Calculated properties

[r2SCAN] RhPb2 intermetallic (I4/mcm): G-modulus = 34 GPa, Young's modulus E = 90 GPa
[evGW0 from r2SCAN] strontium gallium nitride (Sr6GaN5) (P6_3/mcm): minimum direct band gap (evGW0) = 1.35 eV